Q: What does PBEsol give for a neutral rhodium vacancy defect (site 2 of 2) in Ba2Rh (P-3m1) (36-atom cell, Ba-rich)?
A: The formation enthalpy is -0.7 eV.

Q: What does r²SCAN give for a neutral phosphorus vacancy defect (site 3 of 3) in In5P3AsSb (Cm) (30-atom cell)?
A: The computed occupied-unoccupied gap is 0.000 eV.

Task: estimate the r2SCAN+rVV10 result for neutral antisite gold on the rhodium sublattice in Sc3RhAu2 (P4/mmm) (24-atom cell, from the pure elements) (remark: doubtful: it includes the strain energy of another functional's geometry).
Answer: formation enthalpy 0.5 eV

Q: What does rev-vdW-DF2 give for ScFe2GeC (Cmcm)?
A: The D(E) averaged from about 0.4 eV below to about 0.4 eV above E_F is 0.772 states/eV per atom, the DOS spin polarization near E_F is -34.70 % and the largest local spin magnetic moment μ_spin is 0.747 μ_B.

Task: estimate the WC result for a (001)-oriented RhNi4Cu4 surface (I4/mmm) (7.0 Å film).
Answer: D(E) averaged from about 0.2 eV below to about 0.2 eV above E_F 1.326 states/eV per atom and largest local spin magnetic moment μ_spin 0.425 μ_B

Task: estimate the PBEsol result for Ga4AlAs5 (Cm).
Answer: formation energy per atom -0.3 eV atom⁻¹

Q: What does HSE06 give for CaPo (Fm-3m)?
A: The cell parameter a is 6.539 angstrom, the mass density is 5.917 g/cm³, the mean NN distance is 3.269 angstrom and the mean bond length at the Po site for 6-fold coordination is 3.269 angstrom.
Experiment gives it a = 6.514 Å (NaCl type, 298 K) and a density of 6.04 g/cm³ (halite type).

Task: estimate the HSE06 result for YWO4 (Cmmm).
Answer: D(E) averaged from about 0.2 eV below to about 0.2 eV above E_F 0.348 states/eV per atom